Computed values

PBEsol+D3 predicts that a neutral vacancy on the gallium sublattice (V_Ga) (next to 1 Ga, 2 S and 1 Se) in a sheet of Ga2SeS (supercell of 32 atoms) (remark: doubtful) has a work function Φ of 5.43 eV.

PBEsol predicts that orthorhombic Pt5PdZn2 (space group Pbam) has a density of states within about 0.4 eV of the Fermi energy of 0.786 states/eV per atom.

TM predicts that trigonal Ba3SrRu2O9 (space group P-3m1) has a density of states within about 0.4 eV of the Fermi energy of 0.401 states/eV per atom, a near-E_F spin polarization of 34.56 % and a highest spin moment of any atom of 1.582 Bohr magnetons.

PBEsol predicts that triclinic Ba2Sr2Ca3 (space group P-1) has an atomic volume of 47.9 A^3/atom.

HISS predicts that the (101) facet of tetragonal La3Zn2 (space group I4/mmm) (11.0 Å slab) (remark: doubtful: it includes the strain energy of another functional's geometry) has a γ_surf of 0.97 J/m².

r2SCAN+D3(BJ)+SOC predicts that the (110) facet of tetragonal Sc4Zr5 (space group I4/mmm) (13.5 Å slab) has a work function Φ of 3.13 eV.

r2SCAN+rVV10 predicts that orthorhombic Sr4TiCoO8 (space group Cmmm) has a highest spin moment of any atom of 0.831 Bohr magnetons.

r2SCAN+rVV10 predicts that the (11-20) facet of hexagonal Be2Hf (space group P6/mmm) (7.5 Å slab) has a calculated bandgap of 0.00 eV.